A surface Hf atom (bonded to 4 O and 2 H; 0.8 Å below the adsorbate-free surface's top heavy atom) beside reacted Si2H6 (split into H5Si2 (on Hf and O) and H (on Hf)) on bare monoclinic HfO2(001) (coverage 0.95 per nm²) was studied in r2SCAN ΔSCF on r2SCAN+rVV10 geometries (remark: its lab check passed, but had no case like this; the surface is metastable, as it has a lower form; other products may be lower; less sure for a transition metal in a compound), where its core-level Hf 4f7/2 binding-energy shift (relative to the substrate's own line) equals -0.18 eV, its initial-state part of the Hf 4f7/2 shift (relative to the substrate's own line) equals -0.24 eV and its final-state (screening) part of the Hf 4f7/2 shift (relative to the substrate's own line) equals 0.06 eV.